First-principles data

Y₂TaNbO₈ [No. 21], at 6 GPa / HSE06@PBE / calculated smallest direct gap: 4.090 eV
Pb₂SnTiO₆ [No. 14], -1.5% biaxial strain in the (001) plane / r2SCAN / calculated smallest direct gap: 1.742 eV
WCo₃PtNi₃ [No. 115], +2% uniaxial strain along [110], other dimensions held / PBEsol / net magnetic moment: 0.4 μB/atom
A-type Y₂O₃ / HSE03 / calculated smallest direct gap: 5.647 eV; vs experiment: Y2O3 (cubic, Ia-3): band gap = 5.6 eV
HfNbN2 [Imma], at 2.5 GPa / PBEsol / longest distance from Nb to its first shell of neighbours: 2.232 Å / change in volume: -0.783 %
LiFeP [No. 129] / PBEsol (remark: without LO-TO splitting) / highest zone-center phonon frequency: 424 cm-1
Zr₂GeSiO₈ [No. 82], -3.6% uniaxial strain along [001] / MACE-MPA-0 (machine-learned potential) / volume: 10 Å³/atom
CoAuSi2 [Pmn21] / SevenNet-0 (machine-learned potential) (remark: doubtful: it relaxed to a cell whose proportions differ from the given one's by over 8%) / formation energy: -0.2 eV/atom